First-principles data

Q: What does PBE0-D3(BJ)/SMD//B3LYP-D4 give for the H3PO4 + SiH2(OH)(OSiH3) reaction yielding P(O)(OH)2(OSiH2OH) + SiH3(OH) in water (1 M undissociated species in pure water, implicit solvent only) (remark: checked against only a few measurements)?
A: The G(products) − G(reactants) at 25 °C is 10.6 kJ/mol.

Task: estimate the a mean-field microkinetic model on rev-vdW-DF2 (worse than guessing on published processes) result for thermal atomic layer deposition of CoSi on the Co/Si-terminated (100) surface of CoSi by sequential exposure to Co(acac)2 and SiH3Cl (doses: 10 Pa for 2 s then 100 Pa for 10 s, with 5 s purges, acac: acetylacetonate) (remark: this model missed its lab check; growth from the precursor alone may be false; the model has no sink for the precursor's carbon, so any that stays limits growth; some by-products' volatility is assumed; no growth of CoSi, with solid SiO2 favoured; that may be false, as this functional puts deposition too far uphill; not yet steady).
Answer: net growth per cycle (GPC) of Co at 100 °C 0.0057 atoms/nm², net growth per cycle (GPC) of Si at 100 °C 0.00 atoms/nm², net growth per cycle (GPC) of Co at 200 °C 0.00 atoms/nm², net growth per cycle (GPC) of Si at 200 °C 0.00 atoms/nm², net growth per cycle (GPC) of Co at 300 °C 0.00 atoms/nm² and net growth per cycle (GPC) of Si at 300 °C 0.0065 atoms/nm²

Task: estimate the transition-state theory on rev-vdW-DF2//r2SCAN+rVV10 result for pyrrole adsorbed on amorphous SiO2 with 4.1×10¹⁴ OH/cm² (supercell area 1.45 nm², p_gas = 10 Pa) (remark: not checked against measurements; one patch of a glass that a learned potential made; the reference surface relaxed to a lower form; the slab has a lower form).
Answer: log₁₀ of the equilibrium fractional surface coverage of the undissociated molecule at 250 °C, reactions excluded -4.6

Q: What does transition-state theory on HSE06-D3(BJ)//r2SCAN+rVV10 give for the reaction SiHCl3(g) → SiHCl2* + Cl* (dissociative adsorption) at neighbouring atoms of two dimers in one row (bare Si and bare Si) on otherwise H-covered Si(001)-2×1 (2.36 nm² cell) (remark: r2SCAN+rVV10 missed its lab check on barriers)?
A: The lg(r/s⁻¹) per free surface site, gas → TS, 1 Torr, 400 °C is 2.6, the lg(r/s⁻¹) per free surface site, gas → TS, 1 Torr, 600 °C is 2.4, the lg(r/s⁻¹) per free surface site, gas → TS, 1 Torr, 800 °C is 2.4, the lg(r/s⁻¹) per free surface site, gas → TS, 1 Torr, 1000 °C is 2.3, the lg(k/s⁻¹), adsorbed state → TS, at 400 °C is 9.5 and the lg(k/s⁻¹), adsorbed state → TS, at 600 °C is 10.1.